formula; symmetry; system; functional; remark; result; experiment
TiPdSi2; No. 26; -; DFT (PBEsol); -; "cell length a 3.728 Å; cell parameter along the b axis 4.758 Å; lattice parameter c 6.525 Å; crystal density 6.039 g/cm³; nearest-neighbor distance averaged over all atoms 2.442 Å; shortest nearest-neighbor distance 2.436 Å"; -
ZrSnTe4; -; neutral Te vacancy (next to 1 Sn and 2 Zr) in a sheet, 36-atom cell; r²SCAN+D3(BJ); -; mean density of states in a window of roughly ±0.4 eV centred on EF 0.274 states/eV per atom; -
SrAg2As2; No. 129; (100) surface plane, film 4.4 angstroms in thickness; DFT (PBEsol); -; mean density of states in a window of roughly ±0.2 eV centred on EF 0.478 states/eV per atom; -
zinc-blende indium monophosphide; No. 216; v_In^0 defect, 32-atom supercell, P-rich conditions; r²SCAN+D4; doubtful: it includes the strain energy of another functional's geometry; E_form 4.21 eV; -
BeO; P42/mnm; (001) surface, 8.1 Å film; HSEsol; -; calculated lowest direct bandgap 7.006 eV; bulk BeO (P63mc): band gap = 10.6 eV
GaAlBAs3; C2221; Si substituting for B, 1 in 4; revPBE; doubtful: it includes the strain energy of another functional's geometry; substitution energy 0.39 eV; -
strontium; No. 225; La_Sr defect, 12.5% La doping; DFT (PBEsol); -; calculated E_gap (HOMO-LUMO) 0.000 eV; -
W2Se3Te; C2/m; sheet, 1 layer; PBE+D3(BJ); doubtful; effective mass of electrons 0.51 m₀; -
YSc2Al3N6; C2; neutral N interstitial, 36-atom cell; DFT (PBEsol); -; maximum host-atom displacement 0.650 Å; -
B2 YAu; Pm-3m; (110) surface, 12.7 Å film; PET-OMAD-S (machine-learned potential); -; surface energy 0.94 J/m²; -
ZrN; P63/mmc; (10-10) surface, 8.2 Å film; DFT (PBEsol); -; "nearest-neighbor distance averaged over all atoms 2.225 Å; extent of the slab's atomic coordinates along the surface normal 6.870 Å; shortest nearest-neighbor distance 2.189 Å"; -
WVO4; No. 65; (100) surface plane, film 13.3 angstroms in thickness; DFT (PBE); -; E_vac − EF 4.65 eV; -